First-principles data

the study of doping limits (r²SCAN+rVV10, against HSE06's band edges) run on GaLiMg2Te4 (space group Pmn21, no. 31) finished: p-type doping limit relative to the valence band maximum = 0.78 eV, n-type Fermi-level pinning position below the conduction band edge = 0.92 eV, minimum of the electron and hole doping limits = 0.78 eV
the study of doping limits (r²SCAN+rVV10, against HSE06's band edges) run on HS2Sc (space group P3m1, no. 156) finished: p-type doping limit relative to the valence band maximum = 0.88 eV, n-type Fermi-level pinning position below the conduction band edge = 1.58 eV, minimum of the electron and hole doping limits = 0.88 eV
the study of doping limits (r²SCAN+rVV10, against HSE06's band edges) run on luzonite-type In3GaAs4 (space group P-43m) finished: p-type doping limit relative to the valence band maximum = -0.60 eV, n-type Fermi-level pinning position below the conduction band edge = -0.99 eV
the study of doping limits (r²SCAN, against HSE06's band edges) run on CuGa4Li3S8 (space group P-4, no. 81) finished: p-type doping limit relative to the valence band maximum = 0.33 eV, n-type Fermi-level pinning position below the conduction band edge = 1.10 eV
the study of doping limits (r²SCAN, against HSE06's band edges) run on CaO7Sn3 (space group Cc, no. 9) finished: p-type doping limit relative to the valence band maximum = 1.94 eV, n-type Fermi-level pinning position below the conduction band edge = -1.03 eV
the study of doping limits (r²SCAN+rVV10, against HSE06's band edges) run on lead selenate (PbSeO4) (space group C2/c, no. 15) finished: p-type doping limit relative to the valence band maximum = 1.02 eV
the study of doping limits (r²SCAN+rVV10, against HSE06's band edges) run on Al2KNaSe6Si2Te2 (space group P1, no. 1) finished: p-type doping limit relative to the valence band maximum = 1.26 eV, n-type Fermi-level pinning position below the conduction band edge = 0.85 eV, minimum of the electron and hole doping limits = 0.85 eV
the study of doping limits (r²SCAN, against HSE06's band edges) run on wurtzite-stannite Cu2MgS4Si finished: p-type doping limit relative to the valence band maximum = 0.21 eV, n-type Fermi-level pinning position below the conduction band edge = 1.93 eV